## RbTlPdF3Br (Pm), +1% biaxial strain in the (001) plane
r2SCAN results
distance from rubidium to the furthest atom in its first coordination sphere: 2.932 Å
out-of-plane strain normal to (001): -0.751 %